Computed values

Q: What does r2SCAN ΔSCF on HSE06 geometries give for a Si atom (bonded to 1 H at 1.47 Å, 2 O at 1.62 to 1.75 Å and 1 Si at 2.32 Å; bonded to the added H; 0.2 Å into the Si from the interface) at interstitial H (charge +1; 0.4 Å into the amorphous SiO2 from the interface) in a stack of SiO2 on Si(001) under 1.5% biaxial tension (remark: atoms' shifts narrowly missed their lab check; one small model of the interface; includes a wider rearrangement of the stack; the frozen core made Si's shifts 12% too large in test molecules)?
A: The Si 2p CLS vs. the average BE inside defect-free Si is 2.78 eV.